Computed values

Within DFT-HSE06, the V_Ge-In_Ge complex in diamond-cubic germanium (#227) (total magnetization (μB): 1 for q = -2, 0 for q = -3) (remark: it has rearranged away from the named sites; depends on the cell's size; such barriers missed their lab check, and real ones can be far lower) is found to have a ΔEb for electron capture, q = -2 (classical, from potential energy curves along the configuration coordinate) of 0.28 eV and a Marcus barrier height for electron trapping at the defect with charge -2 of 0.35 eV.
Within r2SCAN on HSE06 geometries, Be on Al's site in wurtzite AlN (P63mc) (charge 0, spin 1/2, about C3v symmetry, nucleus: Al with 4 N at 1.89 to 1.90 Å, 2.83 Å from the atom with the most spin) (remark: the isotropic part lacks core polarization) is found to have an isotropic hyperfine parameter a for ²⁷Al of 6.63 MHz and a b(²⁷Al) = (A∥ − A_iso)/2 of 0.37 MHz.
Ni_La in A-lanthanum(III) oxide (charge -2, spin 1/2, about C1 symmetry, nucleus: Ni with 3 O at 1.94 to 2.10 Å and 2 La at 3.00 to 3.02 Å, part of the defect and with the most spin) was studied in r2SCAN on HSE06 geometries (remark: transition-metal guests' couplings missed their lab check; much of the isotropic part may be the PAW potential's error; the orbital term is left out, and may be large), where its isotropic ⁶¹Ni hyperfine interaction equals 58.9 MHz.
the 4H polytype of SiC (P6₃mc) with sulfur substituted for 2.78% of its carbon atoms (1.3×10²¹ dopants per cm³) (periodic array of neutral dopants, site beside 4 Si (hexagonal), at the undoped r2SCAN lattice, site symmetry m) was studied in DFT-r2SCAN (remark: not checked against measurements; another form is close in energy, and other methods may prefer it), where its relative change in lattice parameter c on relaxing the cell equals 0.493 %, its strain ⊥ c expected on cell optimisation equals 0.496 %, its linear lattice dilation per unit dopant density equals 3.68 Å^3 and its theoretical lattice-strain component of ΔEg upon doping equals 0.001 eV.